* zinc-blende SiGe (F-43m), interstitial Zn, an ordered alloy, charge +2, atom: Ge with 4 Si at 2.40 to 2.47 Å and 1 Zn at 2.82 Å, 2.8 Å from the defect: r2SCAN ΔSCF (remark: such values missed their lab check; one k-point can split like atoms by about 0.3 eV) Ge 2p initial-state CLS vs. defect-free bulk 0.75 eV
* amorphous SiO$_2$ with 4.1×10¹⁴ OH/cm², reaction [CHO2]* + HfCl4 → Cl* + [CHO2]HfCl3 at a full inhibitor layer of HCOOH (bound by HCOOH + OH* → CHO2* + H2O; 4.1 per nm²), less one molecule per cell,, cell footprint 1.45 nm², gas pressure set to 10 Pa: transition-state theory on optB88-vdW//r2SCAN+rVV10 (remark: not checked against measurements; an unconfirmed saddle; one patch of a glass that a learned potential made; the slab has a lower form; with estimated vibrations) log10 of the net rate per site in s⁻¹ at 150 °C, ignoring competing reactions 2.3, log10 of the net rate per site in s⁻¹ at 250 °C, ignoring competing reactions 2.5, log10 of the net rate per site in s⁻¹ at 350 °C, ignoring competing reactions 2.2